First-principles data

| Crystal | Symmetry | Case | Method | Result |
|---|---|---|---|---|
| Zn3Te2Se | Cc, no. 9 | Mg interstitial (Mg_i) | r²SCAN+rVV10 | change in cell volume induced by one extra magnesium atom 29.2 Å³; change in total magnetization of the cell upon insertion of one Mg atom 0.00 μ_B |
| Rb2HgF4 | I4/mmm, no. 139 | - | r²SCAN, harmonic | min ω_opt(Γ) (r2SCAN, < 0 if imaginary) -15 1/cm; r2SCAN maximum zone-center phonon frequency without the nonanalytic correction 379 1/cm; minimum r2SCAN phonon frequency at cell-doubling zone-boundary points (negative if imaginary) -60 1/cm; frequency of the most unstable phonon mode from r2SCAN (negative, or 0 if all modes are stable) -60 1/cm; highest phonon frequency calculated with r2SCAN 453 1/cm |
| 3R-niobium diselenide | - | NSP calculation | r²SCAN+rVV10 | E_form -0.99 eV per atom |
| Cu2ZnSnS4 | I-4 | - | HSEsol | calculated energy gap 1.42 eV |
| CuAl3As2Se2 | P-4m2, no. 115 | - | r²SCAN+rVV10 | CB to CB+1 separation ΔE at the CBM k-point 0.11 eV; minimum VB1–VB2 splitting over states near the VBM 0.00 eV; smallest principal effective mass of holes 0.80 m_0; highest hole effective mass in any crystal direction 2.25 m_0; energy separation between the VBM and the opposite-spin valence band edge 0.00 eV; splitting between the top two valence bands at the VBM 0.00 eV |
| KNa2GdBr6 | P2_1, no. 4 | - | r2SCAN | G 7 GPa; tensile modulus 18 GPa |
| La16NiSi11 | P-4, no. 81 | (210) face, NSP calculation | r2SCAN | surface energy 0.97 J/m² |
| ordered Rb0.5Na2.5As | Immm, no. 71 | - | r²SCAN+rVV10 | cell volume per atom 31.5 Å³/atom |